Calculated properties

r²SCAN predicts that RuIr2 [I4/mmm] has a reflectance (450 nm) of 75 %, a reflectance (550 nm) of 74 %, a reflectance (633 nm) of 75 % and a reflectance (650 nm) of 75 %.
r²SCAN gives ZrTi5N4 [C2/m] a nearest neighbours (Ti–N) of 2.03 Å and a nearest neighbours (Zr–N) of 2.19 Å.
r²SCAN gives EuMg5As4 [P-3m1] an electrons per atom (filled shells, Eu 5d) of 1.5, an electrons per atom (filled shells, Eu 4f) of 6.9, a band centre from the Fermi level (filled shells, Eu 4f) of -0.30 eV, an electrons per atom (filled shells, As 4s) of 1.7, a band centre from the Fermi level (filled shells, As 4s) of -11.44 eV and an electrons per atom (filled shells, As 4p) of 4.8.
r²SCAN shifted to the HSE06 gap predicts that ErAgW2O8 [C2/m] has a refractive index at long wavelengths of 2.15, an electronic permittivity of 4.62, a refractive index at 589 nm of 2.21, a birefringence at long wavelengths of 0.038, a birefringence at 589 nm of 0.046 and a Abbe number of 29.
r²SCAN + SOC gives MnS2 [P21/c] a valence spin splitting of 0.00 meV, a valence spin splitting coefficient α of 0.00 eV Å, a conduction spin splitting of 0.00 meV and a conduction spin splitting coefficient α of 0.00 eV Å.
r²SCAN+rVV10 gives TlGdZnS3 [Cmcm] a nearest neighbours (Zn–S) of 2.30 Å, a nearest neighbours (Gd–S) of 2.76 Å and a nearest neighbours (Tl–S) of 3.26 Å.
r²SCAN predicts that BaYMgNbO6 [P1] has a quadrupole coupling size (Nb) of 14.5 MHz and a highest NQR line (Nb) of 2.34 MHz.
r²SCAN gives VAuAl [P4/nmm] a net moment of 0.00 μB per atom.